DFT results

C (Fd3̄m), Be–Mg defect pair (Be_C–Mg_C), q = -1, S = 1/2, approximate Cs symmetry by HSE06 -> net spin on all the Be atoms 0.00 electrons, net spin on all the C atoms 0.95 electrons, net spin on all the Mg atoms 0.05 electrons